Computed values

atomic H on the ferromagnetic Ni(111) surface, the most weakly bound atom of an adsorbed layer of 14.7 H atoms/nm² (7 per cell), with the others left on the surface, most stable site / rev-vdW-DF2 / largest shift in a host atom's position caused by all hydrogen atoms in the cell: 0.08 angstrom / H-induced host strain energy (supercell total for all H atoms): 0.07 eV
transition state of nitrogen in-diffusion at the (100) surface of rhodium, the most weakly bound atom of an adsorbed layer of 5.2 N atoms/nm² (3 per cell), with the others left on the surface, between its most stable site on the surface and that up to 2.15 Å deep / rev-vdW-DF2 / largest shift in a host atom's position caused by all nitrogen atoms in the cell: 0.84 angstrom / N-induced host strain energy (supercell total for all N atoms): 1.80 eV